Computed values

ωB97M-V//ωB97X-D3(BJ) run on gaseous RuFCl3⁺, cation of: trichlorofluororuthenium finished: ground-state spin multiplicity = 2
ωB97M-V/SMD//B3LYP-D4 run on Si–O bond cleavage by aqueous HF2⁻ at SiF2-O in the SiF2O(SiH2O) ring (a cluster model of strained SiO2), 3 further explicit waters, etchant at 1 mol/L, an alternative to the lowest path found, associative path (remark: this method missed its lab check; rough, as a constrained structure stands in for a saddle) finished: Gibbs energy barrier at 25 °C (largest rise from the reactants or any minimum reached first) = 32.3 kJ/mol
PBE0-D3(BJ) run on gaseous [Y(iBu)3]2 finished: shortest Y-C distance (centre to ligand) = 2.335 Å, longest Y-C distance (centre to ligand) = 2.581 Å, intrinsic atomic orbital charge on the central Y = 1.10 e, Bader charge on the central Y = 1.94 e, distance between the two central atoms = 3.351 Å
optB88-vdW//rev-vdW-DF2 run on reaction H2O* + Cl* → HCl* + OH* on Al-terminated Al3Ta(110) (remark: the same calculation in rev-vdW-DF2 missed its lab check; a lower minimum lies just before the saddle) finished: activation barrier from the separately adsorbed reactants = 0.45 eV
ωB97M-V on a saddle from the learned potential OrbMol-v2 run on gas-phase abstraction pathway from Si2H6 + Br to SiH3SiH2 + HBr (remark: not checked against measurements; DFT didn't confirm this saddle) finished: transition-state electronic energy relative to the separated reactants (doublet path) = 0.7 kJ/mol
ωB97M-V/SMD//B3LYP-D4 run on Si-Si bond cleavage in SiH(SiH3)2-SiH3 (a cluster model of silicon) by NH2O⁻ in aqueous solution, 3 further explicit waters, etchant at 1 mol/L, an alternative to the lowest path found, associative path (remark: this method missed its lab check) finished: Gibbs energy barrier at 25 °C (largest rise from the reactants or any minimum reached first) = 76.6 kJ/mol
HSE06 on r²SCAN geometries run on amorphous InGaZnO4, O atom (bonded to 2 In, 1 Ga and 1 Zn; 3.54 Å from the defect) at interstitial H (charge -1; as a hydroxyl; nearest metals Zn at 2.5 Å, Zn at 2.5 Å, Ga at 2.7 Å, In at 2.9 Å and Ga at 3.0 Å) (remark: such values missed their lab check; a learned potential made the glass; it may ionize in a larger cell; metals trap two of the electrons, and in HSE06 such forms are almost never as stable as charge +1) finished: quadrupole coupling C_Q of ¹⁷O = 1.75 MHz
transition-state theory on optB88-vdW//r²SCAN+rVV10 (no better than guessing on published processes) run on bare Ru(0001) versus amorphous HfO2 with 6.7 OH per nm², initial uptake of tricarbonyl(trimethylenemethane)ruthenium after the inhibitor butanal (100 Pa; a full layer wherever it stays), precursor at 10 Pa (remark: r2SCAN+rVV10 missed its lab check on sticking probabilities; first steps on ideal surfaces, not a film's selectivity; one patch of a glass that a learned potential made; the limits are for a further step that takes 1 s or no time; this approach missed its lab check on selectivity; uptake on HfO2 is rough; uptake on Ru(0001) may be too high) finished: lower limit of log10 of the uptake rate on Ru(0001) over that on HfO2 (150 °C) = 0.2, lower limit of log10 of the uptake rate on Ru(0001) over that on HfO2 (250 °C) = 0.2, lower limit of log10 of the uptake rate on Ru(0001) over that on HfO2 (350 °C) = 0.3, upper limit of log10 of the uptake rate on Ru(0001) over that on HfO2 (150 °C) = 2.1, upper limit of log10 of the uptake rate on Ru(0001) over that on HfO2 (250 °C) = 2.2, upper limit of log10 of the uptake rate on Ru(0001) over that on HfO2 (350 °C) = 1.8
scalar-relativistic r²SCAN run on free pair of neutral oxygen and manganese atoms, lowest electronic state found, positive if the Mn end is positive finished: dipole moment (0.4 Å apart) = 0.88 D, dipole moment (0.45 Å apart) = -0.72 D, dipole moment (0.5 Å apart) = -0.67 D, dipole moment (0.6 Å apart) = -2.61 D, dipole moment (0.7 Å apart) = -3.37 D, dipole moment (0.8 Å apart) = -3.34 D
harmonic transition-state theory on optB88-vdW//rev-vdW-DF2 run on CH2CHC(O)CHCHCHCH* + O* -> CH2CHC(O)CHCHCHC* + OH* on Ni (111) (remark: the same calculation in rev-vdW-DF2 missed its lab check on barriers; close to its periodic image, so may depend on the cell's size) finished: log10 of the forward rate constant in s⁻¹ (200 °C, per site at unit coverages) = 0.4, log10 of the forward rate constant in s⁻¹ (300 °C, per site at unit coverages) = 2.7, log10 of the forward rate constant in s⁻¹ (400 °C, per site at unit coverages) = 4.3, log10 of the backward rate constant in s⁻¹ (300 °C, per site at unit coverages) = 4.1
r²SCAN-D4//ωB97X-D3(BJ) run on reactant complex of the gas-phase reaction Hf(CH3O)3Cp + Si(OH)(NH2)3 → Hf(OSi(NH2)3)(CH3O)2Cp + CH3OH, singlet; second reactant: a molecular model of a silanol on nitride; surface modeled: silicon nitride (remark: not checked against measurements) finished: enthalpy at 298 K relative to the separated reactants = -57.4 kJ/mol
ωB97M-V/C-PCM//B3LYP-D4 run on W–O bond cleavage in WO2(OH)-OWO2OH (a cluster model of WO3) by OH⁻ in aqueous solution, 4 further explicit waters, etchant at 1 mol/L, hydrolysis (remark: this method missed its lab check; the metal has fewer neighbors than in many solids, so may react far more easily than its film; the metal may hold too few waters; ωB97M-V's barriers on metals are below measured ones; forms with a further bridge, which can be much lower, were left out) finished: Gibbs energy barrier at 25 °C (largest rise from the reactants or any minimum reached first) = 59.8 kJ/mol, log10 of the Eyring rate per bond in s⁻¹ (25 °C, 1 mol/L of etchant) = 2.3
detailed balance with unit sticking on r²SCAN+rVV10//rev-vdW-DF2 run on cyclo[C(CH3)(SiCl3)CHCHCHCH] on the Si termination of PtSi(011) (axis setting b < a < c) (remark: the same calculation in rev-vdW-DF2 missed its lab check on binding energies) finished: log10 of the desorption rate constant in s⁻¹ (200 °C) = -3.6, log10 of the desorption rate constant in s⁻¹ (300 °C) = 0.4, log10 of the desorption rate constant in s⁻¹ (400 °C) = 3.2
optB88-vdW//r²SCAN+rVV10 run on bare TiN(100) surface, reaction Ru(EtCp)2 → Ru(EtCp)* + EtCp* (Ru(EtCp)2 = bis(ethylcyclopentadienyl)ruthenium), 1.16 nm² cell (remark: r2SCAN+rVV10 missed its lab check on barriers; a structure isn't fully relaxed) finished: transition-state energy (relative to the separated reactants) = 0.94 eV
r²SCAN+rVV10//rev-vdW-DF2 run on reaction RuCp2* + O* → Ru(cyclo[CCHCHCHCH])(Cp)* + OH* on Ru(10-15) (remark: this method puts whole depositions too far uphill) finished: reaction energy (each species adsorbed separately) = -0.79 eV
PBE0-D3(BJ)//ωB97X-D3(BJ) run on insertion reaction SiH3N(CH3)2 + SiH2 → CH3N(CH3)SiH2SiH3 in the gas phase finished: reaction enthalpy at 298 K = -243.8 kJ/mol